Computed values

Within r2SCAN+rVV10, BiGaBa2P (P21/m) is found to have a V_zz(Ga) of -8.63 ×10²¹ V/m², a η_Q(Ga) of 0.15, an abs(C_Q) for Ga of 35.7 MHz, a highest-frequency Ga NQR line of 17.9 MHz, a V_zz(Bi) of 46.9 ×10²¹ V/m² and a η_Q(Bi) of 0.99. Within r2SCAN+rVV10, CaLa3Te4 (Cmmm) (remark: metallic, and in good metals electrons carry most of the heat) is found to have a bulk/shear modulus ratio of 2.02, a longitudinal speed of sound of 3.91 km/s, a v_t of 2.13 km/s, a mean acoustic wave velocity of 2.38 km/s, a Debye temperature of 220 K and a lower limit of lattice thermal conductivity of 0.44 W/mK. Within r2SCAN+rVV10, CuRb2Br2Cl4 (I4/mmm) is found to have a valence-band hole effective mass within the ab plane of 1.1 mₑ. Within r2SCAN+rVV10, Ba3Bi2Se6 (C2/m) is found to have a volume per atom of 32.8 Å³ per atom. Within DFT-r2SCAN, AcCe5N6 (C2/m) is found to have a worst-axis resistivity scaling figure of merit ρ_0 × λ of 25.1 ×10⁻¹⁶ Ω m² and a transport spin polarisation of -61 %. Within r2SCAN+U, K2Mn2P2O7F2 (Pbcn) is found to have a formation energy relative to the convex hull of 0.0 meV atom⁻¹ and a density of 3.20 g/cc. Within DFT-r2SCAN, NiPtAl2 (Fm-3m) is found to have a G of 54.9 GPa, an E of 150 GPa, a lateral contraction ratio ν of 0.37, a density of 9.71 g/cc, a bulk modulus B of 191 GPa and a universal elastic anisotropy (A_U) of 4.4. Zn7Au2Pd (P3m1) was studied in DFT-r2SCAN, where its plasma energy ħω_p equals 7.25 eV, its rms electron group velocity at E_F equals 11.0 ×10⁵ m/s, its resistivity–mean free path product (ρλ) equals 10.6 ×10⁻¹⁶ Ω m², its minimum plasma frequency equals 6.32 eV, its ω_p,max equals 7.67 eV and its ρ × λ (best axis) equals 9.73 ×10⁻¹⁶ Ω m². Within DFT-r2SCAN, NbPdAl2 (P4/mmm) is found to have a real part of the dielectric function at 633 nm of 0.86 and an imaginary part of the dielectric constant at a wavelength of 633 nm of 22. AlSr3Sb3 (Cmce) was studied in r2SCAN+rVV10, where its calculated E_g equals 0.80 eV. In the lab, AlSr3Sb3 (Cmce) shows a band gap of 0.7 eV. Within DFT-r2SCAN, LaCm4N5 (I4) is found to have a calculated electronic band gap E_g with SOC included of 0.00 eV. Within DFT-r2SCAN, ScRu2Al2 (P4/mbm) is found to have a worst-axis resistivity scaling figure of merit ρ_0 × λ of 20.1 ×10⁻¹⁶ Ω m². Rh3GdB (Pm-3m) was studied in DFT-r2SCAN, where its G equals 89.3 GPa, its E equals 232 GPa, its lateral contraction ratio ν equals 0.30, its density equals 10.7 g/cc, its bulk modulus B equals 192 GPa and its universal elastic anisotropy (A_U) equals 0.27. AlCu2Pt6 (P42/mnm) was studied in DFT-r2SCAN, where its partial DOS of Pt 5d states at E_F per eV and Pt atom equals 0.56, its partial DOS of Cu 3d states at E_F per eV and Cu atom equals 0.22 and its partial DOS of Al 3p states at E_F per eV and Al atom equals 0.12. FeB (Cmcm) was studied in DFT-r2SCAN, where its magnetic Curie temperature equals 850 K, its magnetic ordering temperature in the mean-field approximation equals 1160 K, its Curie–Weiss temperature equals 1160 K and its total magnon bandwidth W_mag equals 568 meV. In the lab, FeB (FeB type, Pnma) shows a Curie temperature of 598 K (bulk magnetic measurements). In the lab, FeB (Pnma) shows a Curie-Weiss temperature of 625 K. IrMgLa (P-62m) was studied in DFT-r2SCAN, where its 5d orbital population per La atom (occupied states) equals 2.4, its occupied La 5d band centre relative to E_F equals -2.51 eV, its 4f orbital population per La atom (occupied states) equals 0.2, its occupied La 4f band centre relative to E_F equals -1.89 eV, its 5d orbital population per Ir atom (occupied states) equals 8.3 and its occupied Ir 5d band centre relative to E_F equals -2.27 eV.